Calculated properties

| Compound | Space group | Theory | Shear elastic modulus [GPa] | Young's modulus E [GPa] | Transverse contraction ratio | Crystallographic density Dx [g/cm^3] | Bulk modulus [GPa] | Ranganathan–Ostoja-Starzewski anisotropy index |
|---|---|---|---|---|---|---|---|---|
| RhPt2Ga2 | P-3m1, #164 | r2SCAN meta-GGA | 64.7 | 174 | 0.34 | 13.6 | 186 | 0.06 |
| DyPdGa | Pnma, #62 | r2SCAN meta-GGA | 26.4 | 73.0 | 0.38 | 9.67 | 104 | 1.5 |